Q: What does PBE give for ordered Hf0.5Zr0.5ReSi (Amm2) (-2.25% uniaxial strain along [100])?
A: The lattice parameter a is 6.682 Å, the b is 12.16 Å, the lattice parameter c is 7.023 Å, the density is 12.19 g cm⁻³, the average nearest-neighbour interatomic distance is 2.586 Å and the shortest Zr nearest-neighbour distance is 2.712 Å.

Q: What does PBE give for ordered MgSn0.5Ge0.5N2 (Pc)?
A: The CBM effective mass is 0.19 m0.

Q: What does PBEsol give for lepidocrocite (FeHO2) (Cmcm) (at 2.5 GPa) (remark: not the ground state)?
A: The net magnetization is 0.25 μB/atom.

Task: estimate the PBEsol result for an atomically thin sheet of BiSbSe3 (+1.2% biaxial strain in its plane).
Answer: average nearest-neighbour interatomic distance 2.857 Å, thickness d from the bottommost to the topmost atom 6.828 Å, shortest Bi nearest-neighbour distance 2.846 Å and longest Bi bond length in the first coordination shell 3.058 Å

Q: What does MACE-MPA-0 (machine-learned potential) give for NiPt3Si4 (Pm) (-1.2% biaxial strain in the (001) plane)?
A: The mean atomic volume is 14.3 Å³/atom.

Q: What does LDA give for ordered Sn0.5Si1.5GeC (P3m1)?
A: The D(E) averaged from about 0.2 eV below to about 0.2 eV above EF is 0.093 states/eV per atom.

Q: What does CHGNet 0.3.0 (machine-learned potential) give for ordered Cd0.25Zn0.25Hg0.5Te (P-42m) (+3% uniaxial strain along [001]) (remark: without LO-TO splitting)?
A: The highest optical phonon frequency at Γ is 125 cm⁻¹.

Task: estimate the PBEsol result for GaInNSb (P3m1).
Answer: mean atomic volume 21.4 Å³/atom

Q: What does PBEsol give for lanthanum lutetium oxide (P3m1)?
A: The mean atomic volume is 14.3 Å³/atom.

Q: What does PBEsol give for cubic barium stannate (-0.75% uniaxial strain along [110])?
A: The E(ε) − E(0) is 0.651 meV atom⁻¹ and the uniaxial stress (+ tensile, − compressive) is -1.841 GPa.

Q: What does PBEsol give for WMoGe2Si2 (C2/m) (+0.75% biaxial strain in the (010) plane)?
A: The lattice parameter a is 8.687 Å, the b is 3.242 Å, the lattice parameter c is 6.559 Å, the density is 9.331 g cm⁻³, the average nearest-neighbour interatomic distance is 2.641 Å and the shortest Mo nearest-neighbour distance is 2.668 Å.

Q: What does PET-OMAD-S (machine-learned potential) give for CHfNTi (R-3m)?
A: The mean atomic volume is 10.7 Å³/atom.